{"formula": "Zr2TiS5Se", "sg": "Cm, monoclinic", "xc": "GGA-PBEsol", "remark": "doubtful: it includes the strain energy of another functional's geometry", "ΔHf [eV atom⁻¹]": -1.4}
{"formula": "ZnP2Te", "sg": "R3m, rhombohedral", "xc": "vdW-DF2", "remark": "doubtful: it relaxed to a cell whose proportions differ from the given one's by over 8%", "ΔHf [eV atom⁻¹]": 0.0}
{"formula": "K2PbI4", "sg": "C2/m, monoclinic", "xc": "r²SCAN+rVV10", "remark": "doubtful: it includes the strain energy of another functional's geometry", "ΔHf [eV atom⁻¹]": -1.5}
{"formula": "CuAu-ordered CuInTe2", "sg": "P-4m2", "xc": "r²SCAN", "ΔHf [eV atom⁻¹]": -0.4, "experimental value": "CuInTe2 (I-42d): formation enthalpy -107.1 kJ/mol"}
{"formula": "AgAlSiS4", "sg": "I-4", "xc": "TPSS", "remark": "doubtful: it includes the strain energy of another functional's geometry", "ΔHf [eV atom⁻¹]": -0.7}
{"formula": "LaAlGa2", "sg": "P-3m1, trigonal", "xc": "HSE", "ΔHf [eV atom⁻¹]": -0.6}
{"formula": "BaAg2Al", "sg": "R-3m", "xc": "AM05", "ΔHf [eV atom⁻¹]": -0.2}
{"formula": "Zr4Ti4SiGe3", "sg": "I4mm, tetragonal", "xc": "r²SCAN+SOC", "ΔHf [eV atom⁻¹]": -0.8}
{"formula": "MnMoF6", "sg": "R-3, rhombohedral", "xc": "GGA-PBEsol", "ΔHf [eV atom⁻¹]": -2.4}
{"formula": "KLiO", "sg": "Cmce", "xc": "mBEEF", "ΔHf [eV atom⁻¹]": -1.6}
{"formula": "NaSbTe2", "sg": "R3m, rhombohedral", "xc": "r²SCAN", "ΔHf [eV atom⁻¹]": -0.5}
{"formula": "Ag2GeSTe2", "sg": "Cmc21, orthorhombic", "xc": "GGA-PBEsol", "ΔHf [eV atom⁻¹]": -0.1}
{"formula": "Sn4S6TeSe", "sg": "Pm, monoclinic", "xc": "r²SCAN+rVV10", "remark": "doubtful: it includes the strain energy of another functional's geometry", "ΔHf [eV atom⁻¹]": -0.5}
{"formula": "Ta3N2", "sg": "R-3c, rhombohedral", "xc": "MACE-MPA-0 (machine-learned potential)", "ΔHf [eV atom⁻¹]": -1.0}
{"formula": "Nb4C2SnS", "sg": "P-6m2, hexagonal", "xc": "GGA-PBEsol", "ΔHf [eV atom⁻¹]": -0.8}
{"formula": "Ti4Pt4SnSi3", "sg": "I-42m, tetragonal", "xc": "r²SCAN", "ΔHf [eV atom⁻¹]": -1.0}
{"formula": "ZnSc4Zr", "sg": "P4/mmm", "xc": "r²SCAN", "ΔHf [eV atom⁻¹]": -0.1}
{"formula": "CdZn4Se4Te", "sg": "Imm2, orthorhombic", "xc": "PET-MAD-S 1.6 (machine-learned potential)", "ΔHf [eV atom⁻¹]": -0.8}
{"formula": "ordered PtSi0.75Ge0.25", "sg": "Pm, monoclinic", "xc": "HSE", "ΔHf [eV atom⁻¹]": -0.7}
{"formula": "RaS2", "sg": "C2/c", "xc": "LAK", "remark": "doubtful: it includes the strain energy of another functional's geometry", "ΔHf [eV atom⁻¹]": -1.6}
{"formula": "CdSbO2F", "sg": "P21/m, monoclinic", "xc": "HSE06+D3(BJ)", "ΔHf [eV atom⁻¹]": -1.6}
{"formula": "Mg2CoZn3", "sg": "R-3m", "xc": "r²SCAN+rVV10", "ΔHf [eV atom⁻¹]": -0.1}
{"formula": "HfVInC", "sg": "P-3m1", "xc": "r²SCAN+D3(BJ)", "ΔHf [eV atom⁻¹]": -0.6}
{"formula": "YNaSTe", "sg": "R3m, rhombohedral", "xc": "GGA-PBEsol", "ΔHf [eV atom⁻¹]": -1.5}
{"formula": "Na2HgBr3Cl", "sg": "Cm, monoclinic", "xc": "r²SCAN+SOC", "ΔHf [eV atom⁻¹]": -1.4}
{"formula": "K4AuCl3", "sg": "Pm-3m, cubic", "xc": "r²SCAN", "ΔHf [eV atom⁻¹]": -1.7}
{"formula": "Cu2GaFeTe4", "sg": "I-4, tetragonal", "xc": "r²SCAN", "ΔHf [eV atom⁻¹]": -0.2}
{"formula": "Zr4AgCu", "sg": "Cmmm, orthorhombic", "xc": "r²SCAN+rVV10", "ΔHf [eV atom⁻¹]": -0.1}
{"formula": "Hf2Te3Se", "sg": "Cm", "xc": "MS1", "remark": "doubtful: it includes the strain energy of another functional's geometry", "ΔHf [eV atom⁻¹]": -1.0}
{"formula": "RuRhAu2", "sg": "I-4m2", "xc": "OFR2", "ΔHf [eV atom⁻¹]": 0.3}
{"formula": "MoW2AlN4", "sg": "P3m1, trigonal", "xc": "r²SCAN", "ΔHf [eV atom⁻¹]": -0.5}
{"formula": "CaPtZn2", "sg": "P4/mmm", "xc": "HSE", "ΔHf [eV atom⁻¹]": -0.4}